Compound  Symmetry  Method  Permittivity at 633 nm (ε1)  Permittivity at 633 nm (ε2)
RhIr₈  I4/mmm, #139  r2SCAN meta-GGA  -23  37
Ba₆Au₅  Immm, #71  r2SCAN meta-GGA  -2.5  5.5
AgZn₃Ga  Cmcm, #63  r2SCAN meta-GGA  -18  39
Sr₂CaPd₉  R3̄m, #166  r2SCAN meta-GGA  -5.3  19
Rb₄Au₃Cd  Pmm2, #25  r2SCAN meta-GGA  3.8  7.2
Y₃Ni₄Ge₄  Immm, #71  r2SCAN meta-GGA  -2.7  13
PdSnSe  Pca21  r2SCAN meta-GGA  15  32
Ba₂YZrO₆  Fm3̄m, #225  r2SCAN meta-GGA  2.9  0.13
YSc3Ni2  Pmc21  r2SCAN meta-GGA  -1.2  18
CaMgPt₂Ge₂  P3̄m1, #164  r2SCAN meta-GGA  -4.1  8.6
EuNi2Cu3  P6/mmm  r2SCAN meta-GGA  -6.9  16
ZnIn₁₄Sn  P4/mmm, #123  r2SCAN meta-GGA  -42  17
Ag₂GeTe₄  I4̄2m, #121  r2SCAN+rVV10  0.07  5.7
Sc₅SnSe₄  I4/m, #87  r2SCAN meta-GGA  5.1  9.7
Y₃RhPd₂InSn₂  Amm2, #38  r2SCAN meta-GGA  7.3  18
MoPt3Zn2  P4/mmm  r2SCAN meta-GGA  -2.8  27
Y₄RhPt₃  Pmm2, #25  r2SCAN meta-GGA  0.79  18
BaPtBi  P6̄m2, #187  r2SCAN+rVV10  -2.1  8.2
La₂Rh₄Ge₃Sb  P4̄m2, #115  r2SCAN meta-GGA  -1.8  13
BiSn₅Te₄  I4/mmm, #139  r2SCAN+rVV10  -28  34
Ca3Ni6Sb4As2  Immm  r2SCAN meta-GGA  0.33  14
Cu₂Au₄Ge  Cmmm, #65  r2SCAN meta-GGA  -14  17
Ba₃ZrRu₂O₉  P6₃/mmc, #194  r2SCAN meta-GGA  4.4  5.3
LiPd₂Tl  I4/mmm, #139  r2SCAN meta-GGA  -8.0  13